Calculated properties

low-density non-crystalline InGaZnO4 (mass density 5.53 g/cm³), Zn atom (bonded to 4 O; 3.27 Å from the defect) at interstitial H (charge -1; as H on metal; nearest metals Zn at 1.6 Å, In at 2.0 Å, Zn at 3.2 Å, Zn at 3.3 Å and In at 3.7 Å); HSE06 on r2SCAN geometries (remark: such values missed their lab check; a learned potential made the glass; usually not the lowest form at this charge); QCC C_Q for Zn-67: 26.8 MHz
a-InGaZnO (In:Ga:Zn = 1:1:2), Zn atom (bonded to 4 O at 1.91 to 2.02 Å), pristine, quenched model 1; r²SCAN (remark: such values missed their lab check; a learned potential made the glass; the sign means little, as η is near 1); QCC C_Q for Zn-67: -22.6 MHz; η (EFG): 0.99
a-InGaZnO (In:Ga:Zn = 1:3:6), Zn atom (bonded to 4 O; to 5 O without the defect; 3.51 Å from the defect) at an O vacancy holding one H (charge -1; as H on metal; the missing O was bonded to 1 Ga and 3 Zn; nearest metals Zn at 1.4 Å, Zn at 1.4 Å, Zn at 1.6 Å, Zn at 3.4 Å and Zn at 3.4 Å); r²SCAN (remark: such values missed their lab check; a learned potential made the glass; metals trap two of the electrons, and in HSE06 such forms are almost never as stable as charge +1); QCC C_Q for Zn-67: -26.4 MHz; η (EFG): 0.70
a-InGaZnO (In:Ga:Zn = 2:1:3), Zn atom (bonded to 4 O; to 5 O without the defect; 2.18 Å from the defect) at an O vacancy holding two H (charge +2; as one H on metal and a hydroxyl; the missing O was bonded to 1 In and 3 Zn; nearest metals Zn at 1.7 Å, Zn at 2.2 Å, Zn at 2.2 Å, In at 2.5 Å and Zn at 3.0 Å); HSE06 on r2SCAN geometries (remark: such values missed their lab check; a learned potential made the glass); QCC C_Q for Zn-67: -18.9 MHz